Computed values

HSE06, as a correction to r2SCAN+rVV10 predicts that the (010) facet of stibioclaudetite (AsO3Sb) has an ionisation energy by HSE06 of 6.21 eV and an electron affinity by HSE06 of 1.75 eV.